{"formula": "B₂Ir₅Mg₂Ni(310) surface", "sg": "P4/mbm", "case": "terminated by B over a half layer of Ir and 2 Ir", "xc": "DFT (r2SCAN)", "work function [eV]": 4.90}
{"formula": "PRuTi(0001) surface", "sg": "P6̄2m", "case": "terminated by Ti₃P over Ru₃P₂", "xc": "DFT (r2SCAN)", "work function [eV]": 4.09}
{"formula": "Al₃Ca₈(11̄0) surface", "sg": "P1̄", "case": "terminated by Ca over Ca and Ca", "xc": "DFT (r2SCAN)", "work function [eV]": 3.10}
{"formula": "Ti2CN", "sg": "R-3m", "case": "(0001) surface, ending in half a plane of N over Ti", "xc": "DFT (r2SCAN)", "work function [eV]": 5.24}